When B3As2Sb [P3m1, No. 156] is calculated with r2SCAN (remark: doubtful: it includes the strain energy of another functional's geometry), the ΔEf is 0.1 eV per atom.

We ran HSE06 on NbV2C2 [R-3m, No. 166] and found that its ΔEf is -0.6 eV per atom.

We ran PET-OMat-S (machine-learned potential) on KTlGeCl6 [F-43m, No. 216] and found that its ΔEf is -1.3 eV per atom.

When AgCo7 [P4/mmm, No. 123] is calculated with r2SCAN (remark: doubtful: two programs disagree under PBEsol), the ΔEf is 0.1 eV per atom.